With RPBE on r2SCAN geometries, we obtain for V<sub>W</sub>[0] in W in Im-3m (remark: not checked against measurements) an energy of formation of 3.24 eV.
Calculations on Sc-doped tetragonal (P42/nmc) Hf<sub>0.5</sub>Zr<sub>0.5</sub>O<sub>2</sub> with Sc on 12.5% of cation sites and compensating vacancies on 3.12% of O sites (0 GPa, Hf<sub>14</sub>Zr<sub>14</sub>Sc<sub>4</sub>O<sub>62</sub> quasirandom supercell, single configuration) with LDA (remark: the same calculation in r2SCAN+rVV10 missed its lab check) yield an energy relative to the polar o-phase (Pca2_1) of -9.8 meV per formula unit.
Calculations on an added F atom (bonded to 2 Si at 1.67 to 2.02 Å with an angle of 134°; 1.9 Å into the amorphous SiO2 from the interface) at an O vacancy with added F (charge +1; 1.8 Å into the amorphous SiO2 from the interface) in a stack of SiO<sub>2</sub> on Si<sub>0.75</sub>Ge<sub>0.25</sub>(001) pseudomorphic to Si with HSE06 ΔSCF (remark: atoms' shifts narrowly missed their lab check; one small model of the interface; the alloy is an ordered stand-in) yield a F 1s BE referenced to the Si<sub>0.75</sub>Ge<sub>0.25</sub> VBM (calibrated to a single experimental peak) of 688.24 eV.
Calculations on the aqueous cleavage of the Y-O bond of YF2(H2O)-OY(OH)2(H2O) (a cluster model of Y2O3) by HF with H3O⁺ (3 further explicit waters, etchant at 1 mol/L, its parts already together, a path on which the metal first binds the new group) with ωB97M-V/SMD//B3LYP-D4 (remark: this method missed its lab check; includes the metal's uptake of water; the metal may hold too few waters; forms with a further bridge, which can be much lower, were left out) yield an electronic energy of the entrance-channel complex relative to the separated-reactant asymptote of -259.0 kJ/mol, a ΔE‡_el (separated reactants → TS1, Y-F bond formation) of -246.9 kJ/mol, an electronic energy of the uncleaved intermediate with a new non-water group attached to the metal, relative to the sum of the isolated reactant energies of -297.0 kJ/mol, a ΔE(TS2, Y–O cleavage) relative to separated reactants of -258.0 kJ/mol and an electronic energy change from the isolated reactants to the product complex of -259.5 kJ/mol.
With r2SCAN-D4/SMD//B3LYP-D4 with no outer waters and a literature proton hydration energy, we obtain for the deprotonation of aqueous [Ru(NH<sub>2</sub>OH)(H<sub>2</sub>O)<sub>5</sub>]³⁺ to give [Ru(NH<sub>2</sub>OH)(OH)(H<sub>2</sub>O)<sub>4</sub>]²⁺ and H⁺ (ligand, in any protonation state: hydroxylamine) (remark: the same calculation in ωB97M-V/SMD missed its lab check; the method's mean absolute error on like measurements is 4.0 log units) a −log K<sub>a</sub> at 25 °C of -6.4.
With r²SCAN, we obtain for V<sub>O</sub>-F<sub>O</sub> in alpha-quartz SiO<sub>2</sub> in P3<sub>2</sub>21 (q = +1) a net atomic charge from Bader analysis for one Si atom 0.8 Å from the center of the defect of 2.06 e, a net atomic charge from Bader analysis for one O atom 2.0 Å from the center of the defect of -1.61 e, a net atomic charge from Bader analysis for one O atom 2.2 Å from the center of the defect of -1.60 e, a net atomic charge from Bader analysis for one Si atom 2.2 Å from the center of the defect of 2.81 e, a net atomic charge from Bader analysis for one O atom 2.6 Å from the center of the defect of -1.62 e and a net atomic charge from Bader analysis for one Si atom 2.8 Å from the center of the defect of 3.23 e.
Calculations on Al in place of Hf paired with a vacancy of O at the 180° domain wall on (100) in polar orthorhombic (Pca21) Hf0.5Zr0.5O2 (with the tetragonal pattern reversed and the polar layers in register, cations ordered in planes that alternate along c, charge +1, defect at (0, 0, 0) and (0.25, -0.25, 0.25) of the non-polar parent's cell, 3-fold O site, one defect per 51 Å² of wall) with r2SCAN on r2SCAN+rVV10 geometries (remark: not checked against measurements; the defect changes its form as the wall passes; a layer can be half reversed, so the wall's places are only nominal; the wall doesn't stay at some places; the wall slides freely from some places; uncorrected for its images' field, which can attract the wall) yield a defect-to-DW binding energy (positive means attraction) of 1.079 eV.
With r²SCAN, we obtain for a freestanding (111) thin film (t = 1.1 nm) of Rh in Fm-3m (thickness: 5 atomic layers, top-side adsorbate: ordered N at 8 atoms/nm², temperature: 300 K, transport direction: [10-1], partitioning: atomic-sphere projection) (remark: magnetic here, unlike the bulk, perhaps spuriously; functionals differ widely on its moments; the adsorbed layer is unstable against desorbing as molecules) a ballistic conductance fraction on the N adatoms of 1.5 %, a fraction of the ballistic conductance carried by layer 1 from the top of 15.0 %, a fraction of the ballistic conductance carried by layer 2 from the top of 22.0 %, a fraction of the ballistic conductance carried by layer 3 from the top of 18.8 %, a fraction of the ballistic conductance carried by layer 4 from the top of 20.5 % and a fraction of the ballistic conductance carried by layer 5 from the top of 22.2 %.
With ωB97M-V//ωB97X-D3(BJ), we obtain for anion dissociation (FeOBr⁻ → FeBr⁻ + O, gas phase) (remark: not checked against measurements; unsure, as CCSD(T) disagrees) an energy change on dissociation at 0 K of 5.44 eV.
With ωB97M-V/C-PCM//B3LYP-D4, we obtain for the aqueous cleavage of the Zr-N bond of ZrF3-NHZr(OH)3 (a cluster model of the oxidised surface of a nitride of Zr) by F⁻ (3 further explicit waters, etchant at 1 mol/L, a path on which the metal first binds the new group) (remark: this method missed its lab check; includes the metal's uptake of water; the metal may hold too few waters; forms with a further bridge, which can be much lower, were left out) a relative Gibbs energy of the pre-reactive complex (25 °C, separated reactants as zero) of -183.5 kJ/mol, an activation free energy from the separated reactants to the first transition state (Zr–F bond formation) at 25 °C of -177.6 kJ/mol, a G<sub>rel</sub> of the intermediate after coordination of a new non-water ligand to the metal and before bond cleavage (25 °C, reference: separated reactants) of -272.4 kJ/mol, a ΔG‡(TS2) with respect to the separated reactants for Zr–N bond scission at 25 °C of -168.7 kJ/mol and a ΔG of the product complex vs. separated reactants (25 °C) of -275.0 kJ/mol.
With ωB97M-V//ωB97X-D3(BJ), we obtain for gaseous AlH(iBu) (name: hydrido(isobutyl)aluminium) (remark: not checked against measurements) an IE_v of 6.96 eV, an electron affinity (vertical) of 0.65 eV, an EA (adiabatic) of 1.09 eV and a VDE of the anion of 1.34 eV.
With r²SCAN, we obtain for Mn solute at a Σ27 [1-10](115) symmetric tilt GB in FCC Cu (segregation site: most open Cu, boundary area per solute atom = 1.00 nm²) (remark: this method missed its lab check) a segregation energy from substitutional solution in bulk copper (negative when the solute is bound) of -0.30 eV.
Calculations on the aqueous cleavage of the Ge-H bond of GeH(GeH3)2-H (a cluster model of germanium) by water (helped by ethylenediamine) (3 additional explicit water molecules, 1 M etchant, associative mechanism) with LC-ωPBE-D3(BJ)/SMD//B3LYP-D4 (remark: this method missed its lab check; no saddle was found, so a constrained structure stands in for it) yield a ΔG‡(TS2) with respect to the separated reactants for Ge–H bond scission at 25 °C of 151.0 kJ/mol.
Calculations on a C atom (in C6H16HfN2; bonded to 3 H and C; one of 2 alike) of the adsorbed product of the step O-H* + O-Hf(NEtMe)3* → (O)2Hf(NEtMe)2* + HNEtMe (earlier: Hf(NEtMe)4 binds at O-H and loses NEtMe as HNEtMe) on hydroxylated monoclinic HfO2(001), with 7.6 bridging OH per nm² (coverage 0.95 per nm²) with HSE06 ΔSCF on r2SCAN+rVV10 geometries (remark: its lab check passed, but had no case like this; the product may have lower forms) yield an E<sub>B</sub>(C 1s) (adsorbate-free surface E<sub>vac</sub> = 0, calibrated to one experimental line) of 289.58 eV.
Calculations on atomic hydrogen adsorbed as a layer on N/Ti-terminated TiN(100) (simulation cell of 1.07 nm² in the surface plane) with rev-vdW-DF2 (remark: at best metastable in rev-vdW-DF2) yield a work function of the adsorbate-covered surface at 13.0 per nm² of 5.63 eV, a mean Bader partial charge summed over each adsorbate, at 13.0 adsorbates per square nanometer of -0.07 e, a work function of the adsorbate-covered surface at 20.5 per nm² of 5.47 eV, a mean Bader partial charge summed over each adsorbate, at 20.5 adsorbates per square nanometer of 0.02 e, a work function of the adsorbate-covered surface at 22.4 per nm² of 6.00 eV and a mean Bader partial charge summed over each adsorbate, at 22.4 adsorbates per square nanometer of 0.00 e.
Calculations on the fourth transition state in the aqueous cleavage of the Si-N bond of Si(NH2)F2-NHSiH3 (a cluster model of silicon nitride) by H3PO4 (3 further explicit waters, etchant at 1 mol/L, associative path; at this point: 2 H transfers) with B3LYP-D4/C-PCM yield a length of the Si–N bond to the leaving group of 1.940 angstrom and an imaginary frequency magnitude of 524 cm⁻¹.